When hexagonal Ni$_3$InBi [P-6m2, #187] is calculated with AM05 (remark: doubtful: it includes the strain energy of another functional's geometry), the formation energy is 0.1 eV/atom. When tetragonal Y$_2$PdInPb$_4$ [P4/mmm, #123] is calculated with PET-OMAD-S (machine-learned potential), the formation energy is -0.4 eV/atom. We ran DFT-r2SCAN on rock-salt ScAs [Fm-3m] and found that its formation energy is -1.6 eV/atom. Measurements on ScAs (Fm-3m) find a formation enthalpy of -65.2 kcal/mol, or -1.41 eV/atom (NaCl structure). When hexagonal CuTe [P6$_3$/mmc, #194] is calculated with optB86b-vdW (remark: doubtful: it includes the strain energy of another functional's geometry), the formation energy is 0.0 eV/atom. When CuTe (Pmmn) is measured, the formation enthalpy is -6 kcal/mol (298 K). We ran PET-OMat-S (machine-learned potential) on RuFe6 [C2/m] and found that its formation energy is 0.1 eV/atom. When SrAl2ZrO6 [Imm2] is calculated with MACE-MPA-0 (machine-learned potential), the formation energy is -3.2 eV/atom. When hexagonal Ta$_2$VC$_3$ [P-6, #174] is calculated with DFT-PBE (remark: doubtful: it includes the strain energy of another functional's geometry), the formation energy is -0.1 eV/atom. When orthorhombic ordered Sn$_{0.5}$Si$_{0.5}$CO$_4$ [Immm, #71] is calculated with DFT-PBEsol, the formation energy is -1.0 eV/atom. When tetragonal La$_2$ScTiO$_6$ [P4/mmm, #123] is calculated with DFT-r2SCAN (remark: doubtful: it includes the strain energy of another functional's geometry), the formation energy is -3.6 eV/atom. We ran DFT-PBEsol on monoclinic ordered HgS$_{0.8}$Se$_{0.2}$ [Cm, #8] and found that its formation energy is -0.2 eV/atom. When Rh2NiCu [Cm] is calculated with DFT-PBEsol, the formation energy is 0.1 eV/atom. We ran vdW-DF-C09 on hexagonal WIrO$_4$ [P-6m2, #187] and found that its formation energy is -1.0 eV/atom.